1. titanium diboride (P6/mmm), diffusion of interstitial Mg: DFT (r2SCAN) (remark: not checked against measurements; may not be converged with the cell's size) highest saddle-point energy along the Mg diffusion path relative to bulk Mg 12.56 eV